Task: estimate the r2SCAN result for Sn3AsO4F3 [R3] (on the lattice of Sn3PO4F3).
Answer: mean distance to the closest neighbouring atom 1.900 Å